{"compound": "rhombohedral Ca3SeO6", "space_group": "R-3", "method": "DFT (r2SCAN)", "gap slope with pressure [meV/GPa]": 54.8, "calculated gap slope with log volume [eV]": -6.41, "calculated least direct gap slope with log volume [eV]": -7.10, "hydrostatic bulk modulus [GPa]": 117}
{"compound": "BaHo4Si5O17", "space_group": "P21/m", "method": "DFT (r2SCAN)", "remark": "4f levels left out", "gap slope with pressure [meV/GPa]": 43.0, "calculated gap slope with log volume [eV]": -5.19, "calculated least direct gap slope with log volume [eV]": -4.88, "hydrostatic bulk modulus [GPa]": 121}
{"compound": "orthorhombic SrPtP2O7", "space_group": "Imma", "method": "DFT (r2SCAN)", "gap slope with pressure [meV/GPa]": -64.8, "calculated gap slope with log volume [eV]": 4.39, "calculated least direct gap slope with log volume [eV]": 4.31, "hydrostatic bulk modulus [GPa]": 67.6}
{"compound": "TiNb2O7", "space_group": "Cm", "method": "DFT (r2SCAN)", "gap slope with pressure [meV/GPa]": 1.4, "calculated gap slope with log volume [eV]": -0.25, "hydrostatic bulk modulus [GPa]": 177}
{"compound": "rhombohedral CaRhF6", "space_group": "R-3", "method": "DFT (r2SCAN)", "gap slope with pressure [meV/GPa]": -29.1, "calculated gap slope with log volume [eV]": 0.38, "calculated least direct gap slope with log volume [eV]": 0.34, "log moment slope with log volume": 0.01, "hydrostatic bulk modulus [GPa]": 13.1}
{"compound": "trigonal BiCuP2Se6", "space_group": "P-31c", "method": "r2SCAN+rVV10", "gap slope with pressure [meV/GPa]": -16.3, "calculated gap slope with log volume [eV]": 0.40, "calculated least direct gap slope with log volume [eV]": 0.66, "hydrostatic bulk modulus [GPa]": 24.5}
{"compound": "orthorhombic TlCoCl3", "space_group": "Pbca", "method": "r2SCAN+U", "gap slope with pressure [meV/GPa]": -55.4, "calculated gap slope with log volume [eV]": 1.22, "calculated least direct gap slope with log volume [eV]": 1.13, "log moment slope with log volume": 0.05, "hydrostatic bulk modulus [GPa]": 22.0}
{"compound": "orthorhombic RbVF4", "space_group": "Cmmm", "method": "r2SCAN+U", "gap slope with pressure [meV/GPa]": -10.0, "calculated gap slope with log volume [eV]": 0.53, "calculated least direct gap slope with log volume [eV]": 0.38, "log moment slope with log volume": 0.08, "hydrostatic bulk modulus [GPa]": 53.1}